Within r2SCAN+rVV10, the reaction O-[C3H9Si]* + MoCl5 → O-MoCl4* + [C3H9Si]Cl at a full inhibitor layer of (dimethylamino)trimethylsilane (bound by SiMe3(NMe2) + H* → SiC3H9* + C2H7N; 3.4 per nm²), less one molecule per cell, on OH/H-terminated Si(100)-(2×1) (one of each per dimer, all OH on the same side of the dimer row) (1.18 nm² cell) (remark: an unconfirmed saddle; its electronic state is in doubt) is found to have a Si–Cl distance between the reacting atoms in the transition state of 2.54 Å, a Mo–O distance between the reacting atoms in the transition state of 2.11 Å, a Si–O distance between the reacting atoms in the transition state of 2.19 Å and a Mo–Cl distance between the reacting atoms in the transition state of 2.44 Å.
Within r2SCAN+rVV10, the reaction O-[C3H9Si]* + MoCl5 → O-MoCl4* + [C3H9Si]Cl at a full inhibitor layer of (dimethylamino)trimethylsilane (bound by SiMe3(NMe2) + H* → SiC3H9* + C2H7N; 2.5 per nm²), less one molecule per cell, on (101) face of α-cristobalite (SiO2) bearing 4.9 single silanol groups per square nanometer (1.63 nm² cell) (remark: an unconfirmed saddle) is found to have a Si–Cl distance between the reacting atoms in the transition state of 3.08 Å, a Mo–O distance between the reacting atoms in the transition state of 2.08 Å, a Si–O distance between the reacting atoms in the transition state of 2.32 Å and a Mo–Cl distance between the reacting atoms in the transition state of 2.34 Å.